r2SCAN run on diffusion of Ti along the Σ9 (221)[1-10] symmetric tilt grain boundary of fcc Al (remark: this method missed its lab check) finished: segregation energy from its most stable site in bulk Al (negative if bound) = 0.00 eV